BaHg2Ga3 (P6/mmm) by DFT (PBEsol) → lattice constant a 5.953 Å, lattice constant c 4.576 Å, density 8.840 g/cm³, mean distance to the nearest neighbour 2.957 Å, mean distance from Hg to its 6 nearest neighbours 2.862 Å
rhombohedral Pb<sub>5</sub>Se<sub>2</sub>Te<sub>3</sub>(11-20) surface (R-3m), 4.5-Å-thick slab by hybrid DFT (HSE06) → computed band gap 1.81 eV